DFT results

According to r2SCAN with HSE06 band edges, an interstitial W atom in MgAl2O4 spinel (remark: a lower state may be missing; an unsure finite-size correction) has a ZPL energy for electron capture by the +4 charge state of 4.52 eV, a relaxation energy for electron capture in charge state +4 of 1.20 eV, a ⟨ħω⟩ (e⁻ capture, initial q = +4) of 91 meV, a lower bound on the Huang–Rhys factor S for electron capture in charge state +4 of 13.2, a classical activation energy for non-radiative electron capture by a centre of charge +4 of 2.29 eV and a free-to-bound emission linewidth at 300 K (electron capture in charge state +4) of 0.80 eV.